Within r2SCAN, KCu2S3 (Cmcm) is found to have a volume per atom of 20.9 Å3/atom. trigonal Ca1 Ge2 Li1 Zn2 (P-3m1, no. 164) was studied in r2SCAN, where its compression modulus equals 58 GPa.